Simulation summary

Bi₃AgNa₂S₆ in C2/m, monoclinic was studied in PET-MAD-S 1.6 (machine-learned potential), where its heat of formation equals -0.72 eV per atom.

Within PET-OMat-S (machine-learned potential), AuPdLi₂ in Fm-3m, cubic is found to have a second-order elastic constant C11 of 65.84 GPa, a second-order elastic constant C12 of 67.98 GPa and a second-order elastic constant C44 of 43.22 GPa.

Within DFT (PBEsol), Cu2GaAlO4 in P-3m1 is found to have an incompressibility of 174 GPa.

Sn₈C₇Ge in P3m1, trigonal was studied in DFT (PBE), where its mean density of states in a window of roughly ±0.4 eV centred on EF equals 0.131 states/eV per atom.